Computed values

Calculations on the (001) surface of PrNi2Ge2 [I4/mmm] (ending in half a plane of Pr over Ge) with r²SCAN yield an outer atoms move out from slab middle (Pr) of -0.35 Å. Calculations on a Ba₂LaAlSe₅(010) slab [Cmc2₁, #36] (terminated by LaSe over Se) with r²SCAN+rVV10 yield an outer atoms move out from slab middle (La) of -0.20 Å and an outer atoms move out from slab middle (Se) of 0.02 Å. Calculations on a RbVP₂S₇(101̄) slab [C2, #5] (terminated by P over S) with r²SCAN+rVV10 yield an outer atoms move out from slab middle (P) of 0.23 Å. Calculations on the (10-10) surface of HfNbGaC [P-3m1] (ending in Ga (out of HfNbGa) over HfNb (out of HfNbGa) and 2 C) with r²SCAN yield an outer atoms move out from slab middle (Ga) of -0.31 Å. Calculations on the (021) surface of BaRh2Si9 [C2/c] (ending in Ba (out of BaRh) over Si, Rh (out of BaRh) and Si) with r²SCAN yield an outer atoms move out from slab middle (Ba) of -0.17 Å. With r²SCAN, we obtain for the (101) surface of Zr4N3 [I4/mmm] (ending in half a plane of Zr over ZrN) an outer atoms move out from slab middle (Zr) of -0.11 Å. Calculations on a Ca₂PdAuAs₂(0001) slab [P6̄m2, #187] (terminated by half a layer of AuAs over Ca) with r²SCAN yield an outer atoms move out from slab middle (Au) of -0.09 Å and an outer atoms move out from slab middle (As) of -0.16 Å. Calculations on a MgTi₄N₅(011) slab [Immm, #71] (terminated by half a layer of Mg over N) with r²SCAN yield an outer atoms move out from slab middle (Mg) of 0.12 Å.